Calculated properties

[r2SCAN+rVV10] one adsorbed Ru atom on the bare (100) surface of TiN: minimum adatom–N distance in the ground-state adsorption geometry = 1.92 Å, vertical distance above the outermost atom of the clean surface, at the minimum-energy site = 1.67 Å, Bader partial charge at the energetically preferred site = -0.47 e, magnitude of the Hirshfeld atomic spin population N↑ − N↓ of the adatom at the minimum-energy site = 0.00 μ_B
[r2SCAN+rVV10] adsorbed Ru monomer on the clean (0001) surface of beta-Si3N4 (remark: the surface is metastable, as it has a lower form): distance to the closest N atom at the transition state for the easiest surface hop = 2.05 Å, adatom height at the transition state of the easiest hop, relative to the clean surface's outermost atom = 0.44 Å, Bader charge at the saddle point for the most favorable hop = 0.75 e, magnitude of the adatom's Hirshfeld spin moment at the transition state of the lowest-barrier hop = 1.30 μ_B